First-principles data

crystal; symmetry; functional; remark; alloy formation enthalpy from the R-3 parent compounds Sc2Te3 and Al2Te3 [meV atom⁻¹]
Sc3AlTe6; R-3; optB88-vdW; doubtful: it includes the strain energy of another functional's geometry; 18.44